First-principles data

Within r2SCAN, an In atom (bonded to 5 O; 3.87 Å from the defect) at interstitial H (charge -1; as H on metal; nearest metals Zn at 1.6 Å, Ga at 1.8 Å, Ga at 2.7 Å, In at 3.1 Å and Ga at 3.3 Å) in amorphous-phase InGaZnO4 (remark: such values missed their lab check, which had only other elements; a learned potential made the glass; usually not the lowest form at this charge) is found to have a quadrupole coupling constant C_Q of ¹¹⁵In of -185 MHz and a η (EFG) of 0.28.
the aqueous cleavage of the Sn-O bond of Sn(CH3)(OH)2-OSn(OH)2CH3 (a cluster model of a tin-oxo resist) by acid hydrolysis with H3O⁺ (3 more waters included explicitly, 1 mol dm⁻³ etchant, proceeds by hydrolysis) was studied in r2SCAN-D4/SMD//B3LYP-D4 (remark: this method missed its lab check; no saddle was found, so a constrained structure stands in for it; includes the metal's uptake of water; the metal may hold too few waters; forms with a further bridge, which can be much lower, were left out), where its Gibbs free energy of activation for Sn–O bond cleavage at 25 °C relative to the separated reactants equals -17.9 kJ mol⁻¹.